Formula, Space group, Case, Theory, Volume [Å³/atom]
Sc3O4At, "P4/mmm, #123", -, PBEsol, 15.2
Si3GeC2, Cmc21, +0.5% uniaxial strain along [100], r2SCAN, 13.2